First-principles data

1. HfV4C5 (R-3m): SevenNet-l3i5 (machine-learned potential) shear modulus (Hill average) 152.3 GPa, Young's modulus (Hill average) 389.1 GPa, elastic constant C11 490.8 GPa, elastic constant C12 198.2 GPa, elastic constant C13 205.8 GPa, elastic constant C33 424.0 GPa
2. Al₉SrV₂ (P6/mmm, no. 191): PET-OMat-S (machine-learned potential) shear modulus (Hill average) 49.42 GPa, Young's modulus (Hill average) 121.8 GPa, elastic constant C11 181.9 GPa, elastic constant C12 62.64 GPa, elastic constant C13 31.87 GPa, elastic constant C33 102.8 GPa
3. CaPS₃ (R3̄, no. 148): PET-OMat-S+D3(BJ) (machine-learned potential) shear modulus (Hill average) 15.82 GPa, Young's modulus (Hill average) 39.62 GPa, elastic constant C11 73.49 GPa, elastic constant C12 28.01 GPa, elastic constant C13 9.98 GPa, elastic constant C33 29.39 GPa
4. AuPdSn₆ (R3̄, no. 148): SevenNet-0 (machine-learned potential) shear modulus (Hill average) 8.54 GPa, Young's modulus (Hill average) 24.36 GPa, elastic constant C11 70.92 GPa, elastic constant C12 56.18 GPa, elastic constant C13 48.15 GPa, elastic constant C33 60.66 GPa
5. MnNiSn₄ (P4/mmm, no. 123): PET-OMat-S (machine-learned potential) (remark: not the ground state) shear modulus (Hill average) 16.29 GPa, Young's modulus (Hill average) 43.84 GPa, elastic constant C11 74.59 GPa, elastic constant C12 50.80 GPa, elastic constant C13 20.07 GPa, elastic constant C33 94.33 GPa
6. B₄NbTi₃ (R3̄m, no. 166): PET-OMat-S (machine-learned potential) shear modulus (Hill average) 52.61 GPa, Young's modulus (Hill average) 144.0 GPa, elastic constant C11 256.7 GPa, elastic constant C12 119.9 GPa, elastic constant C13 172.0 GPa, elastic constant C33 198.4 GPa
7. F₆NaRbRh (P312, no. 149): SevenNet-0 (machine-learned potential) shear modulus (Hill average) 7.92 GPa, Young's modulus (Hill average) 20.96 GPa, elastic constant C11 34.48 GPa, elastic constant C12 19.53 GPa, elastic constant C13 12.13 GPa, elastic constant C33 25.93 GPa
8. Sb (Pm3̄m, no. 221): PET-OMAD-S (machine-learned potential) shear modulus (Hill average) 30.76 GPa, Young's modulus (Hill average) 79.13 GPa, elastic constant C11 144.6 GPa, elastic constant C12 20.27 GPa, elastic constant C44 18.40 GPa, Poisson's ratio (Hill average) 0.286 [observed: Sb (R-3m): Young's modulus 78 GPa (293 K), Poisson's ratio 0.33 (293 K); Sb (trigonal, R-3m): shear modulus 20 GPa]
9. ordered HfS₁.₅Se₀.₅ (C2/m, no. 12): PET-MAD-S 1.6+D3(BJ) (machine-learned potential) shear modulus (Hill average) 19.43 GPa, Young's modulus (Hill average) 48.85 GPa, Poisson's ratio (Hill average) 0.257
10. Ag₈Ni (I4/mmm, no. 139): EAM (force field) shear modulus (Hill average) 35.10 GPa, Young's modulus (Hill average) 95.31 GPa, elastic constant C11 168.8 GPa, elastic constant C12 65.86 GPa, elastic constant C13 99.32 GPa, elastic constant C33 137.5 GPa
11. FLa₂NSe (C2/m, no. 12): PET-MAD-S 1.6 (machine-learned potential) shear modulus (Hill average) 28.50 GPa, Young's modulus (Hill average) 74.17 GPa, Poisson's ratio (Hill average) 0.301, longitudinal speed of sound in a polycrystal 4.143 km/s, transverse speed of sound in a polycrystal 2.210 km/s, elastic Debye temperature 261.6 K
12. MgMo₅Se₈ (F4̄3m, no. 216): MACE-MPA-0 (machine-learned potential) shear modulus (Hill average) 14.86 GPa, Young's modulus (Hill average) 42.54 GPa, elastic constant C11 123.9 GPa, elastic constant C12 92.33 GPa, elastic constant C44 14.27 GPa, Poisson's ratio (Hill average) 0.431
13. Cd4SnS2Se3 (R-3m): PET-OMat-S (machine-learned potential) shear modulus (Hill average) 26.19 GPa, Young's modulus (Hill average) 68.54 GPa, elastic constant C11 92.92 GPa, elastic constant C12 41.85 GPa, elastic constant C13 43.05 GPa, elastic constant C33 94.61 GPa
14. ordered InSe₀.₅S₀.₅ (R3m, no. 160): PET-OMat-S+D3(BJ) (machine-learned potential) shear modulus (Hill average) 10.99 GPa, Young's modulus (Hill average) 29.18 GPa, elastic constant C11 72.19 GPa, elastic constant C12 21.18 GPa, elastic constant C13 12.32 GPa, elastic constant C33 35.55 GPa
15. Na2Sn3GeTe6 (C2/m): PET-OMAD-S (machine-learned potential) shear modulus (Hill average) 17.83 GPa, Young's modulus (Hill average) 45.89 GPa, Poisson's ratio (Hill average) 0.287, longitudinal speed of sound in a polycrystal 3.177 km/s, transverse speed of sound in a polycrystal 1.737 km/s, elastic Debye temperature 187.6 K
16. PdPtSb₂Yb₂ (P4̄m2, no. 115): SevenNet-l3i5 (machine-learned potential) shear modulus (Hill average) 25.50 GPa, Young's modulus (Hill average) 68.68 GPa, elastic constant C11 109.2 GPa, elastic constant C12 57.22 GPa, elastic constant C13 57.24 GPa, elastic constant C33 109.2 GPa
17. cubic Al₃Pu: PET-OMat-S (machine-learned potential) shear modulus (Hill average) 46.47 GPa, Young's modulus (Hill average) 114.5 GPa, Poisson's ratio (Hill average) 0.233, longitudinal speed of sound in a polycrystal 4.366 km/s, transverse speed of sound in a polycrystal 2.577 km/s, elastic Debye temperature 317.0 K
18. ordered Hf₀.₅Zr₀.₅TiAs (Cmmm, no. 65): MACE-MPA-0 (machine-learned potential) shear modulus (Hill average) 79.50 GPa, Young's modulus (Hill average) 204.9 GPa, highest zone-centre vibration of the computed cell 298.4 cm⁻¹, energy relative to the I4mm order -2.096 meV/atom, Poisson's ratio (Hill average) 0.289, longitudinal speed of sound in a polycrystal 5.701 km/s
19. Mo₈TaZr₃ (R3m, no. 160): SevenNet-0 (machine-learned potential) shear modulus (Hill average) 29.69 GPa, Young's modulus (Hill average) 84.85 GPa, elastic constant C11 243.1 GPa, elastic constant C12 179.9 GPa, elastic constant C13 174.9 GPa, elastic constant C33 242.5 GPa
20. Ca₄SnTe₅ (I4/mmm, no. 139): PET-MAD-S 1.6 (machine-learned potential) shear modulus (Hill average) 25.92 GPa, Young's modulus (Hill average) 64.22 GPa, elastic constant C11 74.11 GPa, elastic constant C12 35.26 GPa, elastic constant C13 14.07 GPa, elastic constant C33 93.59 GPa
21. C₃CrTa₃W₂ (P3m1, no. 156), with the lattice vectors of Ta₃NbW₂C₃: MACE-MPA-0 (machine-learned potential) shear modulus (Hill average) 88.17 GPa, Young's modulus (Hill average) 231.1 GPa, elastic constant C11 366.9 GPa, elastic constant C12 136.1 GPa, elastic constant C13 114.5 GPa, elastic constant C33 368.8 GPa
22. CaI₂ (Pnma, no. 62): CHGNet 0.3.0+D3(BJ) (machine-learned potential) shear modulus (Hill average) 4.03 GPa, Young's modulus (Hill average) 11.27 GPa, Poisson's ratio (Hill average) 0.396, longitudinal speed of sound in a polycrystal 2.407 km/s, transverse speed of sound in a polycrystal 0.998 km/s, elastic Debye temperature 98.17 K
23. B₄Fe₃Mn (C2/c, no. 15): MACE-MPA-0 (machine-learned potential) shear modulus (Hill average) 176.8 GPa, Young's modulus (Hill average) 418.1 GPa, highest zone-centre vibration of the computed cell 724.0 cm⁻¹, energy relative to the Pmm2 order 6.980 meV/atom, Poisson's ratio (Hill average) 0.183, longitudinal speed of sound in a polycrystal 8.011 km/s
24. C₃SbTi₄ (R3̄m, no. 166): PET-OMAD-S (machine-learned potential) shear modulus (Hill average) 98.55 GPa, Young's modulus (Hill average) 249.2 GPa, elastic constant C11 318.5 GPa, elastic constant C12 114.2 GPa, elastic constant C13 94.75 GPa, elastic constant C33 340.9 GPa